When RbFe$_{2}$AuBr$_{8}$ [P$\bar{1}$, triclinic] is calculated with r²SCAN+U+rVV10, the electron effective mass m$_{n}$* (density of states) is 9.0 m₀, the conduction-band effective DOS at 300 K is 6.8e+20 per cm³, the energy distance to the next-lowest conduction band with the same spin orientation is 0.00 eV, the m$_{h}$ is 9.4 m₀, the hole DOS mass m$_{dh}$ is 8.7 m₀ and the valence-band effective DOS at 300 K is 6.5e+20 per cm³.
When K$_{6}$WP$_{4}$ [P6$_{3}$mc, hexagonal] is calculated with r²SCAN+rVV10, the electron effective mass m$_{n}$* (density of states) is 3.7 m₀, the conduction-band effective DOS at 300 K is 1.8e+20 per cm³, the energy of the next conduction band above the lowest one is 0.21 eV, the m$_{h}$ is 3.9 m₀, the hole DOS mass m$_{dh}$ is 3.1 m₀ and the valence-band effective DOS at 300 K is 1.3e+20 per cm³.
When C$_{26}$H$_{20}$O$_{4}$ [P$\bar{1}$, triclinic] is calculated with r²SCAN+rVV10, the electron effective mass m$_{n}$* (density of states) is 9.5 m₀, the conduction-band effective DOS at 300 K is 7.4e+20 per cm³, the energy of the next conduction band above the lowest one is 0.00 eV, the m$_{h}$ is 8.2 m₀, the hole DOS mass m$_{dh}$ is 9.9 m₀ and the valence-band effective DOS at 300 K is 7.9e+20 per cm³.
When Ti8O15 [P1] is calculated with r²SCAN+U, the electron effective mass m$_{n}$* (density of states) is 3.5 m₀, the conduction-band effective DOS at 300 K is 1.6e+20 per cm³, the energy distance to the next-lowest conduction band with the same spin orientation is 0.00 eV, the spin splitting between the conduction band edges is 0.02 eV, the m$_{h}$ is 19 m₀ and the hole DOS mass m$_{dh}$ is 6.1 m₀.
When CaAgZnF$_{6}$ [P4$_{2}$nm, tetragonal] is calculated with r²SCAN, the electron effective mass m$_{n}$* (density of states) is 8.7 m₀, the conduction-band effective DOS at 300 K is 6.4e+20 per cm³, the energy distance to the next-lowest conduction band with the same spin orientation is 0.00 eV, the hole DOS mass m$_{dh}$ is 29 m₀, the valence-band effective DOS at 300 K is 3.9e+21 per cm³ and the VB1–VB2 splitting in the spin channel of the VBM is 0.00 eV.
We ran r²SCAN on PbMnPuO6 [P-31c] and found that its electron effective mass m$_{n}$* (density of states) is 12 m₀, its conduction-band effective DOS at 300 K is 1.1e+21 per cm³, its energy distance to the next-lowest conduction band with the same spin orientation is 0.00 eV, its spin splitting between the conduction band edges is 0.67 eV, its m$_{h}$ is 11 m₀ and its hole DOS mass m$_{dh}$ is 11 m₀.
We ran r²SCAN on Pd2HfF8 [C2/m] and found that its electron effective mass m$_{n}$* (density of states) is 15 m₀, its conduction-band effective DOS at 300 K is 1.5e+21 per cm³, its energy distance to the next-lowest conduction band with the same spin orientation is 0.00 eV, its m$_{h}$ is 16 m₀, its hole DOS mass m$_{dh}$ is 17 m₀ and its valence-band effective DOS at 300 K is 1.7e+21 per cm³.
We ran r²SCAN on Sr$_{3}$ZrTi$_{2}$O$_{9}$ [C2/m, monoclinic] and found that its electron effective mass m$_{n}$* (density of states) is 1.5 m₀, its conduction-band effective DOS at 300 K is 4.7e+19 per cm³, its energy of the next conduction band above the lowest one is 0.26 eV, its m$_{h}$ is 2.2 m₀, its hole DOS mass m$_{dh}$ is 7.1 m₀ and its valence-band effective DOS at 300 K is 4.7e+20 per cm³.